DFT results

| formula | system | method | remark | result |
|---|---|---|---|---|
| amorphous Si3N4 with 4.3 NH2 and 4.3 NH per 100 Å² of surface | reaction Mo(CO)6 → MoC6O6(NH2)* (in which the surface's Si-N bond parts, with what it took from the surface in brackets) at a full inhibitor layer of butanoic acid (bound by nPrCOOH + NH2* → C4H7O2* + NH3; 4.3 per nm²), less one molecule per cell,, 1.16 nm² cell, gas at 10 Pa | transition-state theory on optB88-vdW//r²SCAN+rVV10 | not checked against measurements; its edge-sharing tetrahedra may be unusually reactive; one patch of a glass that a learned potential made; the slab has a lower form; with estimated vibrations | log10 of the rate constant of the reaction from the adsorbed state in s⁻¹ (250 °C) -5.6 |
| amorphous Al2O3 surface bearing 7.2 OH groups per nm² | reaction MoCl5 → MoCl4* + Cl* at a full inhibitor layer of butylsilane (bound by SiH3(nBu) + H* → SiC4H11* + H2; 2.7 per nm²), less one molecule per cell,, 1.11 nm² cell, gas at 10 Pa | transition-state theory on optB88-vdW//r²SCAN+rVV10 | not checked against measurements; from a constrained structure, not a true saddle; one patch of a glass that a learned potential made; the constraint may raise the top; the slab has a lower form; with estimated vibrations | log10 of the rate constant of the reaction from the adsorbed state in s⁻¹ (400 °C) 8.6 |
| methylated amorphous SiO2 with 2.8 Si-CH3/nm² and 1.4 OH/nm² (model of SiOCH) | reaction [C2H3O2]* + RuCpEt(CO)2 → [C2H3O2]Ru(C5H5)Et(CO)* + CO (RuCpEt(CO)2 = dicarbonyl(cyclopentadienyl)(ethyl)ruthenium) at a full inhibitor layer of acetic acid (bound by AcOH + OH* → C2H3O2* + H2O; 0.7 per nm²), 1.45 nm² cell, gas at 10 Pa | transition-state theory on ωB97M-V//r²SCAN+rVV10 | not checked against measurements; an unconfirmed saddle; one patch of a glass that a learned potential made; the slab may have a lower form; with estimated vibrations | log10 of the rate constant of the reaction from the adsorbed state in s⁻¹ (250 °C) -9.6 |
| bare (0001) face of ruthenium | reaction [C2H3O2]* + Ru(EtCp)2 → EtCp* + [C2H3O2]Ru(EtCp)* (Ru(EtCp)2 = bis(ethylcyclopentadienyl)ruthenium) at a full inhibitor layer of acetic acid (bound by AcOH → C2H3O2* + ½ H2; 7.6 per nm²), 1.57 nm² cell, gas at 10 Pa | transition-state theory on optB88-vdW//r²SCAN+rVV10 | not checked against measurements; from a constrained structure, not a true saddle; its electronic state is in doubt; with estimated vibrations | log10 of the rate constant of the reaction from the adsorbed state in s⁻¹ (250 °C) -62.3 |
| bare W(110) | reaction [C2H3O2]* + Mo(NtBu)2(NMe2)2 → NMe2* + [C2H3O2]Mo(NtBu)2(NMe2)* (Mo(NtBu)2(NMe2)2 = bis(tert-butylimido)bis(dimethylamido)molybdenum) at a full inhibitor layer of acetic acid (bound by AcOH → C2H3O2* + ½ H2; 7.4 per nm²), 1.48 nm² cell, gas at 10 Pa | transition-state theory on rev-vdW-DF2//r²SCAN+rVV10 | not checked against measurements; from a constrained structure, not a true saddle; with estimated vibrations | log10 of the rate constant of the reaction from the adsorbed state in s⁻¹ (250 °C) -60.6 |